First-principles data

1. gaseous Rh(OMe)2⁻, triplet, rearranged, anion of: dimethoxorhodium: r2SCAN-D4//ωB97X-D3(BJ) S–T gap E_singlet − E_triplet (without ZPVE) 0.35 eV
2. amorphous SiO2 with 4.1 OH/nm², reaction O-H* + PH2(tBu) → O-PH(tBu)* + H2 (PH2(tBu) = (tert-butyl)phosphine), 1.45 nm² supercell, gas pressure 10 Pa: transition-state theory on optB88-vdW//r2SCAN+rVV10 (remark: r2SCAN+rVV10 missed its lab check on sticking probabilities; one patch of a glass that a learned potential made; the slab has a lower form; with estimated vibrations) Ea(from adsorbed state, 250 °C) in the Arrhenius rate law 2.68 eV, log10 k_fwd (k_fwd in s⁻¹, adsorbed reactant) at 250 °C -14.6, log10 of the rate constant of the reverse reaction in s⁻¹ at 250 °C -9.3, decadic logarithm of the reaction probability per incident molecule at 250 °C -22.5
3. zinc-blende SiGe in F-43m, cubic, silicon-site niobium, ordered alloy, total magnetic moment 1 μB for q = 0 and 2 μB for q = -1: DD-r2SCAN (remark: such barriers missed their lab check, and real ones can be far lower) Marcus hole-capture barrier, q = -1 1.06 eV
4. adsorbed SiCl4 on bare Ru(10-10), molecular adsorbate, areal density 1.09 nm⁻²: r2SCAN+rVV10 (remark: at best metastable, as a reacted form is lower in r2SCAN+rVV10) substrate deformation energy E_def,sub 0.21 eV, ΔE_def of the adsorbate 5.34 eV, interaction energy of the deformed adsorbate and surface -8.59 eV, nonlocal dispersion contribution to the adsorption energy -0.77 eV, change in vibrational zero-point energy (ZPE) due to adsorption -0.03 eV, highest harmonic wavenumber of the adsorbate 377 cm-1
5. amorphous HfO2 with 6.7 OH/nm², reaction O-H* + Hf(NMe2)4 → O-Hf(NMe2)3* + HNMe2 (Hf(NMe2)4 = tetrakis(dimethylamido)hafnium) at a full inhibitor layer of butylamine (bound by BuNH2 + OH* → C4H10N* + H2O; 4.2 per nm²), 1.19 nm² supercell, gas pressure 10 Pa: transition-state theory on optB88-vdW//r2SCAN+rVV10 (remark: not checked against measurements; a surface atom is drawn up, over an unknown barrier; an unconfirmed saddle; one patch of a glass that a learned potential made; with estimated vibrations) log10 of the site-normalised net rate (s⁻¹) at 150 °C, parallel reactions not considered -22.7, log10 of the site-normalised net rate (s⁻¹) at 250 °C, parallel reactions not considered -19.4, log10 of the site-normalised net rate (s⁻¹) at 350 °C, parallel reactions not considered -17.1
6. Cu2O(100) with 5.6×10¹⁴ cm⁻² bridging OH (copper native oxide model), reaction [C5H7O2]* + HfCl4 → Cl* + [C5H7O2]HfCl3* at a full inhibitor layer of acetylacetone (enol) (bound by Hacac + OH* → C5H7O2* + H2O; 2.8 per nm²), 1.43 nm² supercell, gas pressure 10 Pa: transition-state theory on optB88-vdW//r2SCAN+rVV10 (remark: not checked against measurements; from a constrained structure, not a true saddle; with estimated vibrations) Ea(from adsorbed state, 250 °C) in the Arrhenius rate law 0.35 eV, log10 k_fwd (k_fwd in s⁻¹, adsorbed reactant) at 250 °C 8.6, log10 of the forward rate per site in s⁻¹ at 250 °C, ignoring the reverse reaction -0.5
7. amorphous Ga-Zn-O with Ga:Zn = 1:2, Zn atom (bonded to 4 O; 3.02 Å from the defect) at an O vacancy holding two H (charge 0; as two H on metals; the missing O was bonded to 1 Ga and 3 Zn; nearest metals Zn at 1.6 Å, Ga at 1.9 Å, Zn at 1.9 Å, Zn at 3.0 Å and Zn at 3.2 Å): HSE06 on r2SCAN geometries (remark: such values missed their lab check; a learned potential made the glass) electric quadrupole interaction constant C_Q(⁶⁷Zn) -27.9 MHz
8. gas-phase dissociative ionization e⁻ + SiCl2(NMe3) → SiCl(NMe3) + Cl⁺ + 2 e⁻: PBE0-D3(BJ)//ωB97X-D3(BJ) (remark: not checked against measurements) thermochemical onset at 0 K 17.35 eV